Crystal & Case & Functional & Remark & Shortest O-Ti bond length between adsorbate and surface [Å] \\
\hline
OH on O-terminated TiN(111), with a full O layer occupying the next N layer's sites & coverage 1.08 per nm², intact & RPBE & an idealized termination; a bond of the surface opens & 1.81 \\